[DD-PBE0 on HSE06 geometries] monoclinic HfO2 [P21/c], S on O's site next to S on O's site, charge +1, spin 1/2, on the O site with 3 Hf at a mean 2.08 Å and the O site with 3 Hf at a mean 2.08 Å, about C1 symmetry, nucleus: S with 4 Hf at 2.40 to 3.08 Å and 1 S at 2.54 Å, part of the defect, 2.54 Å from the atom with the most spin (remark: this charge is never the stable one): CQ(³³S) = -18.2 MHz, Voronoi spin population of the atom = 0.290 electrons
[HSE06 hybrid DFT] 4H-SiC, vanadium at the silicon position complexed with sulfur at the carbon position, 4H polytype, charge 0, spin 3/2, on the quasi-cubic site of C and the quasi-cubic site of Si, about Cs symmetry, nucleus: S with 3 Si at 2.17 Å and 1 V at 2.30 Å, part of the defect, 2.3 Å from the atom with the most spin: CQ(³³S) = 8.68 MHz, electric field gradient asymmetry parameter = 0.15, Voronoi spin population of the atom = 0.067 electrons, s-orbital spin population in the atom's PAW sphere = -0.006 electrons, atomic p spin population ρp (PAW sphere) = -0.023 electrons, integrated d spin density inside the atomic PAW sphere = 0.029 electrons
[HSE06 hybrid DFT] Si-I, sulfur–gold defect pair (S_Si–Au_Si), charge 0, spin 1/2, about Cs symmetry, nucleus: S with 3 Si at 2.31 Å and 1 Au at 2.77 Å, part of the defect, 2.77 Å from the atom with the most spin: CQ(³³S) = 21.3 MHz, electric field gradient asymmetry parameter = 0.00, Voronoi spin population of the atom = 0.011 electrons, atomic p spin population ρp (PAW sphere) = 0.001 electrons, integrated d spin density inside the atomic PAW sphere = 0.001 electrons
[PBEsol on HSE06 geometries] α-quartz SiO2 [P3221], S on O's site next to a vacancy of O, charge -1, spin 1/2, about C1 symmetry, nucleus: S with 2 Si at 2.07 to 2.15 Å, part of the defect, 2.15 Å from the atom with the most spin (remark: a lower, rearranged state exists): CQ(³³S) = -19.9 MHz, Voronoi spin population of the atom = 0.035 electrons
[HSE06 hybrid DFT] wurtzite GaN [#186], sulfur–manganese defect pair (S_N–Mn_Ga), charge +1, spin 2, about Cs symmetry, nucleus: S with 3 Ga at 2.24 to 2.26 Å and 1 Mn at 2.34 Å, part of the defect, 2.34 Å from the atom with the most spin: CQ(³³S) = 4.29 MHz, electric field gradient asymmetry parameter = 0.16, Voronoi spin population of the atom = 0.066 electrons, s-orbital spin population in the atom's PAW sphere = 0.009 electrons, atomic p spin population ρp (PAW sphere) = 0.022 electrons, integrated d spin density inside the atomic PAW sphere = 0.007 electrons
[r2SCAN on HSE06 geometries] diamond-cubic Ge [Fd-3m], B on Ge's site next to S on Ge's site, at the measured lattice, charge 0, spin 1/2, about Cs symmetry, nucleus: S with 1 B at 2.01 Å and 2 Ge at 2.46 Å, part of the defect, 2.96 Å from the atom with the most spin: CQ(³³S) = 20.9 MHz, Voronoi spin population of the atom = 0.118 electrons
[PBEsol on HSE06 geometries] cubic diamond (C), sulfur–oxygen defect pair (S_C–O_C), charge +1, spin 1/2, about Cs symmetry, nucleus: S with 3 C at 1.68 to 1.72 Å, part of the defect, 2.71 Å from the atom with the most spin: CQ(³³S) = 40.7 MHz, Voronoi spin population of the atom = 0.027 electrons
[DD-PBE0 on HSE06 geometries] β-Ga2O3, sulfur–beryllium defect pair (S_O–Be_Ga), charge 0, spin 1/2, on the Ga site with 4 O at a mean 1.84 Å and the O site with 3 Ga at a mean 1.91 Å, about Cs symmetry, nucleus: S with 1 Be at 2.17 Å and 2 Ga at 2.32 Å, part of the defect and with the most spin (remark: this charge is never the stable one): CQ(³³S) = -38.4 MHz, Voronoi spin population of the atom = 0.744 electrons